DFT results

tetragonal Ba3PtO4 (I4/mmm, #139) by HSE => length of lattice vector a 6.379 Å, cell length c 7.124 Å, ρ_calc 7.688 g cm⁻³, average nearest-neighbour interatomic distance 2.303 Å
orthorhombic TiMo2TaSi4 (Pmm2, #25), +3% strain applied along the [010] axis by r²SCAN => length of lattice vector a 3.072 Å, b-axis length 8.204 Å, cell length c 4.750 Å, ρ_calc 7.394 g cm⁻³, average nearest-neighbour interatomic distance 2.619 Å, shortest Si–neighbor distance in the first coordination shell 2.584 Å